First-principles data

Task: estimate the HSE result for tetragonal ScPd4AlGa2 [P4/mmm].
Answer: enthalpy of formation -0.97 eV per atom

Q: What does r²SCAN give for tetragonal BaLaCuO4 [I4mm] ((001) in-plane biaxial strain of +3%) (remark: without LO-TO splitting)?
A: The ω_max(Γ) is 503 1/cm.

Task: estimate the BEEF-vdW result for monoclinic Ag2CuAl [P2/m].
Answer: mean atomic volume 16.2 Å^3/atom

Task: estimate the AK13 result for rhombohedral InGa6P7 [R3m] ((0001) in-plane biaxial strain of -1%).
Answer: calculated bandgap 2.13 eV